Crystal  System  Theory  Remark  Shift of the vacuum level by the adsorbate (relative to the adsorbate-free surface) [eV]
OH-terminated α-cristobalite SiO₂(101) bearing 4.9 single Si–OH groups per square nanometer  adsorbed product of the step Mo(CO)6 → Mo(CO)5* + CO, coverage 0.61 per nm²  r²SCAN on r²SCAN+rVV10 geometries  the product may have lower forms  0.35